DFT (r2SCAN) run on OsB (I4/mmm) finished: calculated band gap = 0.00 eV